## α-AlF$_3$(11$\bar{2}$0), ligand transfer F* + SiHCl(CH3)2 → Cl* + SiHF(CH3)2, which hands Cl to a top Al atom (originally bonded to 5 F), 1.39 nm² surface cell
r²SCAN+rVV10 results
remark: the ligand ends on another atom
Cl-Al distance in the product between the atoms that were meant to bond: 3.57 Å